Computed values

Q: What does PBE0-D3(BJ) give for the gas-phase reaction BMe2(NH2) → BMe(NH2) + Me?
A: The B-C distance to the leaving ligand in the reactant is 1.577 Å, the total Wiberg-Mayer bond order to the leaving ligand is 1.00, the relaxed force constant of the bond that breaks is 364 N/m, the Bader charge on the leaving ligand in the reactant is -0.67 e and the electronic dissociation energy to unrelaxed fragments is 486 kJ/mol.

Task: estimate the PBE0-D3(BJ) result for the gas-phase reaction BBr3(CO) → BBr3 + CO.
Answer: B-C distance to the leaving ligand in the reactant 1.580 Å, total Wiberg-Mayer bond order to the leaving ligand 0.90, relaxed force constant of the bond that breaks 236 N/m, Bader charge on the leaving ligand in the reactant -0.16 e and electronic dissociation energy to unrelaxed fragments 101 kJ/mol